Calculated properties

formula  system  functional  remark  ¹⁷O C_Q [MHz]  electric-field-gradient (EFG) asymmetry η
InGaZnO₄ (amorphous)  O atom (bonded to 2 In and 1 Ga at 1.82 to 2.20 Å), defect-free, melt-quenched sample 2  DFT (r2SCAN)  such values missed their lab check; a learned potential made the glass  4.58  0.87